Calculated properties

When SrY2Se4 (Pnma) is calculated with r2SCAN+rVV10, the E_f is -2.3 eV/atom. When Sr2P2S6 (P21/c) is calculated with r²SCAN, the E_f is -1.3 eV/atom. When Ti3NbC (C2/m) is calculated with r²SCAN, the E_f is -0.4 eV/atom. When monoclinic CuMnO2 is calculated with r2SCAN+U, the E_f is -1.5 eV/atom.